According to r²SCAN+rVV10, the band of the rock of CH3 bonded to N (mixed with the antisymmetric N-C stretch of CH3 bonded to N; the 3rd highest in wavenumber of 3 such; 6 modes per cell) at the reacting site after the step O-H* + HfCp(NMe2)3 → O-Hf(NMe2)3* + CpH on α-cristobalite SiO2(101) surface with 4.9 single silanol groups per nm² (1.6 nm² cell) (remark: not checked against measurements; the product may have lower forms) has an infrared intensity (per cell, field normal to the surface) of 11 km/mol.

At the PBEsol level, the band of the antisymmetric Ge-H stretch of GeH3 bonded to Si (2 modes per cell) at the reacting site after the step GeH4(g) → GeH3* + H* (at an adatom and the nearest rest atom (bare Si and bare Si)) on clean Si(111) surface in its 2×2 reconstruction with adatoms (1.5 nm² cell) (remark: not checked against measurements; the product may have lower forms) shows an infrared intensity (per cell, field normal to the surface) of 0.9 km/mol.

At the rev-vdW-DF2 level, the band of the antisymmetric N-H stretch of weakly hydrogen-bonded NH2 bonded to Si (6 modes per cell) at the reacting site before the step N-H* + HfBr4 → N-HfBr3* + HBr on β-Si3N4(0001) with surface densities of 6.0 nm⁻² for NH2 and 6.0 nm⁻² for NH (1.5 nm² cell) (remark: not checked against measurements) shows an infrared intensity (per cell, field normal to the surface) of 22 km/mol.

At the PBEsol level, the band of the antisymmetric Mo-F stretch of F bonded to Mo (one mode per cell) at the reacting site after the step O-H* + O-MoF5* → (O)2MoF4* + HF (earlier: MoF6 binds at O-H and loses F as HF) on surface-hydroxylated α-Al2O3(0001) with bridge-bonded OH at an areal density of 15.3 nm⁻² (1.4 nm² cell) (remark: not checked against measurements; the product may have lower forms; less sure, as it couples to atoms that were held) shows an infrared intensity (per cell, field normal to the surface) of 0.0 km/mol.

According to r²SCAN+rVV10, the band of the bend of GeH bonded to B and two Ge (mixed with the Ge-B stretch of BH2 bonded to two Ge; skeletal bend at GeH bonded to B and two Ge; the lower in wavenumber of 2 such; one mode per cell) at the reacting site after the step BH3(g) → BH2* + H* (at the two atoms of one dimer (bare Ge and bare Ge)) on bare Ge(001) slab with the (2×1) reconstruction (2.6 nm² cell) (remark: not checked against measurements; other bonds also changed, which the equation doesn't show; the product may have lower forms) has an infrared intensity (per cell, field normal to the surface) of 0.4 km/mol.

At the PBEsol level, the band of the Al-O stretch of OH bonded to Al and In (mixed with the Al-O stretch of OH bonded to Al and Zn; one mode per cell) at the reacting site after the step O-AlCl2* + H2O → O-AlCl(OH)* + HCl (earlier: AlCl3 monomer binds at O-H and loses Cl as HCl) on amorphous InGaZnO4 with 6.9 OH/nm² (1.2 nm² cell) (remark: not checked against measurements; one small patch, and a learned potential made the glass; the product may have lower forms; rough, from few k-points) shows an infrared intensity (per cell, summed over both in-plane directions) of 210 km/mol.

At the r²SCAN+rVV10 level, the band of the up-and-down vibration of H bonded to three Ru (one mode per cell) at the reacting site before the step C5H5* + H* → CpH (earlier: CpH dissociates at a bond to H) on bare ruthenium (0001) substrate (1.0 nm² cell) (remark: not checked against measurements) shows an infrared intensity (per cell, field normal to the surface) of 0.1 km/mol.

At the r²SCAN+rVV10 level, the band of the Hf-O stretch of OH bonded to Hf (one mode per cell) at the reacting site before the step O-H* + TiCl4 → O-TiCl3* + HCl on hydroxylated (-111) face of monoclinic-phase HfO2 with singly coordinated OH at 2.3 nm⁻² and bridging OH at 2.3 nm⁻² (1.3 nm² cell) (remark: not checked against measurements; less sure, as it couples to atoms that were held) shows an infrared intensity (per cell, field normal to the surface) of 27 km/mol.